We ran HLE17 on V substituting for In in chalcopyrite AgInS2 (space group I-42d) (1 in 10) and found that its total magnetic moment per cell is 1.997 Bohr magnetons and its largest single-site spin moment (m_max) is 2.049 Bohr magnetons.
We ran HSE06 on N substituting for O (next to 2 Te) in Rb2TeO4 (space group I4/mmm) (1 in 20) and found that its calculated max. energy gap near EF is 2.422 eV, its calculated ε(lowest unoccupied) − ε(highest occupied) is 2.422 eV, its total magnetic moment per cell is 1 Bohr magnetons and its largest single-site spin moment (m_max) is 0.733 Bohr magnetons.